G0W0 from r2SCAN gives wolframite InTaO4 a computed difference between the direct and fundamental G0W0 band gaps without excitonic effects of 0.21 eV.